Task: estimate the r2SCAN meta-GGA result for an O atom (bonded to 3 Zn; to 4 Zn without the defect; 2.97 Å from the defect) at an O vacancy holding one H (charge +1; as H on metal; the missing O was bonded to 1 Ga and 3 Zn; nearest metals Ga at 1.7 Å, Zn at 1.9 Å, Zn at 2.5 Å, Zn at 2.6 Å and Zn at 3.2 Å) in amorphous In-Ga-Zn-O (In:Ga:Zn = 1:1:4) (remark: not checked against measurements; a learned potential made the glass; includes a lasting rearrangement of the glass; without the cell's charged background, about 0.2 eV higher per unit of positive charge; with the core hole its sign may differ).
Answer: initial-state contribution to the O 1s binding energy shift from the average over O atoms in the defect-free film -0.37 eV and O 1s binding energy shift without final-state effects, relative to the same atom in the absence of the defect -0.21 eV

Q: What does optB88-vdW//rev-vdW-DF2 give for dissociation of adsorbed CH$_{2}$CNH into CH$_{2}$CN* and H* on Si-terminated CoSi$_{2}$(111) (remark: the same calculation in rev-vdW-DF2 missed its lab check)?
A: The E$_{a}$ from the adsorbed reactant is 1.43 eV and the saddle-point energy with respect to the gaseous reactant is -0.68 eV.